Simulation summary

[r²SCAN] ScTi3C4 (R-3m), (01-18) facet: surface energy per unit area = 1.69 J/m²
[r²SCAN] ZrNb2N4 (P63/mmc): magnetization M = 0.00 μB/atom
[HSE] LiDyS2 (R-3m): density = 4.79 g/cc, decomposition energy (negative if stable) = -41 meV per atom
[r²SCAN+rVV10] Cs3K(TeO3)2 (P-3): electron DOS mass = 2.66 m0, valence-band DOS effective mass = 3.35 m0, minimum energy separation to the next conduction band for states near the CBM = 0.46 eV, m*e along the lightest axis = 1.47 m0, largest principal value of the conduction-band effective mass tensor = 2.86 m0, energy of the lowest opposite-spin conduction state above the conduction band minimum = 0.00 eV
[r²SCANh] Ag23CdTcSb7O32 (C2): density = 7.66 g/cc, decomposition energy (negative if stable) = 41 meV per atom
[r²SCAN+U] Ni7Ti9O24 (P1): volume = 10.2 Å^3/atom
[r²SCAN] CrB-type NiB: density = 7.31 g/cc, decomposition energy (negative if stable) = 2 meV per atom, cohesive energy = 5.67 eV per atom, DOS(EF) = 0.26 per eV per atom; vs measured: density = 7.13 g/cm³ (CrB type)
[DD-r²SCANH] Dy2O3 (Pnma) (remark: 4f levels left out): calculated bandgap energy = 5.03 eV; vs measured: Dy2O3 (Ia-3): band gap = 5.0 eV
[r²SCAN] Ti2AuO (P63/mmc): B0 = 179 GPa
[RPBE] Mg4Ti6O4N5 (Cmmm), (010) facet, slab: large: energy of hydrogen adsorption with the revised Perdew–Burke–Ernzerhof (RPBE) functional = 0.19 eV
[r²SCAN] In33Bi31O (Pm), (001) facet: ΔE_ads of undissociated H2O at the r²SCAN level = -0.18 eV
[r²SCAN] La8Bi7IO32 (P1), non-spin-polarized: density = 7.44 g/cc, cohesive energy = 5.01 eV per atom